| formula | space group | case | method | result | experimental value |
|---|---|---|---|---|---|
| half-Heusler ScNiBi | - | temperature: 300, carriers: electrons, doping: 19 | AMSET in r²SCAN with spin-orbit coupling | S (AMSET, ne = 10¹⁹ cm⁻³, T = 300 K) -426 μV K⁻¹ | - |
| TiNbAl2 | P4/mmm | - | r2SCAN | formation enthalpy -0.43 eV/atom | - |
| Nb3Si2 | P4/mbm | - | r²SCAN+rVV10, from the optical spectrum | plasma frequency of the Drude term 4.10 eV | - |
| Ag2Ga2Se3S | C2 | - | HSE06 | formation enthalpy -0.59 eV/atom | - |
| rhombohedral LaAlO3 | R-3c | - | r2SCAN | density ρ 6.51 g/cm³; energy relative to competing phases -70 meV/atom; crystal binding energy relative to isolated atoms 6.83 eV/atom | density 6.51 g/cm³ (pseudocubic perovskite, single crystal, 298 K) |
| Na2TlAuO2 | Pnnm | - | r2SCAN | formation enthalpy -0.96 eV/atom | - |
| SrPdSn3 | I4mm | - | r2SCAN | formation enthalpy -0.59 eV/atom | - |
| Mg3Cu2Sn3 | Imm2 | - | r2SCAN | width of the photon-energy interval showing hyperbolic behaviour 0.00 eV; CIELAB chroma C*ab 33; lightness in CIE L*a*b* colour space 68; colour coordinate a* 31; yellowness (b*) -11; minimum ħω_p over polarizations 5.36 eV | - |
| K2In2Al3F13 | C2/m | - | HSE06 | calculated bandgap energy 3.19 eV | - |
| LiAu2 | Immm | - | PBEsol | ρph(300 K) along the most conductive axis 2.71 uOhm cm; maximum-to-minimum directional resistivity ratio 2.85; phonon-limited electrical resistivity at 77 K from the Ziman formula 0.84 uOhm cm; phonon-limited TCR at room temperature 0.36 % per K; Drude transport lifetime τtr at room temperature 18.7 fs; ħω_p (PBEsol) 7.72 eV | - |
| Sr2YSbO6 | Fm-3m | - | r²SCAN, of the electrons alone, at long wavelengths | birefringence magnitude 0.000; refraction index 1.920 | - |
| perovskite LiNiH3 | - | - | a learned potential, harmonic, on a structure that the potential relaxed and DFT didn't | frequency of the softest zone-centre optic mode with a machine-learning interatomic potential (negative when imaginary) 228 cm-1; highest zone-centre mode wavenumber from an ML force field neglecting LO/TO splitting 1816 cm-1; MLIP-predicted frequency of the softest cell-doubling mode (negative for an unstable mode) 138 cm-1; largest imaginary phonon frequency from a machine-learning potential (given as negative, 0 if none) 0 cm-1; phonon ω_max (MLIP) 1860 cm-1; first moment of the normalised phonon DOS from a machine-learned potential 710 cm-1 | - |
| La2H5 | P4/nmm | - | r²SCAN+rVV10 | net magnetization 0.00 Bohr magnetons per atom | - |
| Tl4IBr3 | Im-3m | - | HSE06 | calculated smallest direct band-gap energy Eg,dir 2.26 eV | - |
| CaIn6Sn | Fm-3m | - | r²SCAN, for the best-conducting or the mean polarisation | energy of the lowest-lying plasmon mode for the most conducting or the mean polarization 11.59 eV | - |
| Mg2Zr2S5 | P-3m1 | - | r2SCAN | V/N 19.6 A^3/atom | - |